Simulation summary

crystal, symmetry, method, heat of formation [eV atom⁻¹]
Ag3CuGa20S32, "I-42m, No. 121", HSE, -0.74
KY7Mo8F48, "P-1, No. 2", r2SCAN+U, -3.47